Computed values

1. uncovered W(100) substrate, one impact of a neutral 15 eV He atom, incident along the normal, on a line that passes 1.87 Å from W at the top and 0.60 Å from W 1.5 Å below the top, slab at 0 K: r2SCAN molecular dynamics (remark: the error in the total energy is over a tenth of the energy lost; one trajectory, not a mean) kinetic energy of the atoms that stay (at the run's end, after 107 fs) 0.56 eV, gain in potential energy (at the run's end, after 107 fs) 0.43 eV, energy carried off by the damping that stands for the surrounding solid (at the run's end, after 107 fs) 0.02 eV
2. bare Pt(111), one impact of a neutral 14.3 eV Xe atom, incident at 45° from the normal, on a line that passes 1.37 Å from Pt at the top and 0.74 Å from Pt at the top, slab at 0 K: r2SCAN molecular dynamics (remark: one trajectory, not a mean) kinetic energy of the atoms that stay (at the run's end, after 355 fs) 2.64 eV, gain in potential energy (at the run's end, after 355 fs) 1.71 eV, energy carried off by the damping that stands for the surrounding solid (at the run's end, after 355 fs) 1.27 eV